Computed values

HSE06 at r2SCAN's lattice run on indium gallium zinc oxide (P2/m, #10), oxygen self-interstitial neighboring a magnesium dopant on a zinc site, Ga/Zn row ordering, q = +2, point group C1 finished: minimum O-O bond distance at the defect site = 1.418 Å, interatomic distance d_Mg–O from the defect Mg, averaged over 3 adjacent O atoms = 1.939 Å
r2SCAN run on alpha-quartz SiO2 (P3221), As on Si's site next to interstitial O, charge +1, C1 symmetry finished: d(O–O) at the defect = 1.473 Å, total spin moment m_spin = 0 μB
RPBE at r2SCAN's lattice run on monoclinic hafnium(IV) oxide (P21/c, #14), oxygen self-interstitial neighboring a silicon dopant on a hafnium site, charge state +1, 3-fold coordinated O site, C1 symmetry finished: d(O–O) at the defect = 1.377 Å, interatomic distance d_Si–O from the defect Si, averaged over 2 adjacent O atoms = 1.760 Å
r2SCAN+rVV10 run on clean Cu(100), O atom (in O2; bonded to O, and to 2 Cu of the surface; one of 2 alike) of reacted O3 (split into O (on Cu) and O2 (on Cu)), surface coverage 0.99 nm⁻² (remark: other products may be lower) finished: internuclear distance of the oxygen-oxygen bond = 1.48 Å, length of the shortest bond from oxygen to surface copper = 1.91 Å, longest O–Cu bond length to the surface = 2.00 Å, height above the topmost non-hydrogen atom of the adsorbate-free surface = 1.4 Å